DFT results

According to r²SCAN shifted to the HSE06 gap with spin–orbit coupling, monoclinic At1 Cl1 Ga1 in #12 has a calculated absorption threshold measured from the band-gap energy of 0.00 eV, a direct-transition absorption onset at α = 10 × 10⁴ cm⁻¹ of 2.69 eV, an α_dir(589 nm) of 0.00 per μm and a theoretical maximum power conversion efficiency of a 0.5 μm thick solar cell from direct absorption of 19.4 %.
At the r²SCAN+U level, cubic F6 Nb1 V1 in #225 shows a formation energy per atom of -3.17 eV/atom.
At the r2SCAN level, monoclinic Ba1 Ca2 F6 in #12 shows a bandgap pressure coefficient αP of 45.4 meV/GPa, a calculated volumetric deformation potential of the energy gap of -1.83 eV, a calculated logarithmic volume derivative of the minimum direct bandgap of -1.83 eV and an incompressibility K of 40.3 GPa.
At the r2SCAN level, Y2Cu4AgGa3 in P-4m2 shows an energy width ΔE of the hyperbolic window of 0.00 eV and an average interband dielectric loss factor ε″ over the 800–2500 nm band of 38.
At the r2SCAN level, monoclinic Ca1 Cu1 Ge2 O6 in #15 (remark: elastically unstable) shows an elastic stiffness C11 of 179 GPa, an elastic stiffness C12 of 70.0 GPa, an elastic stiffness C13 of 75.5 GPa, an elastic stiffness C22 of 113 GPa, an elastic stiffness C23 of 64.0 GPa and an elastic stiffness C33 of 213 GPa.
At the r2SCAN level, cubic Ga3 Zn1 in #221 shows a mean net atomic charge of Zn from Bader analysis of 0.12 e and a mean net atomic charge of Ga from Bader analysis of -0.04 e.
At the r²SCAN+rVV10 level, Ba3IrCl2 in C2/m shows a nearest-neighbour bond length d(Ba–Ir) of 3.02 Å and a nearest-neighbour bond length d(Ba–Cl) of 3.20 Å.
At the r2SCAN level, SnVS2 in R-3m shows a V spin moment magnitude (with SOC) of 1.47 μB.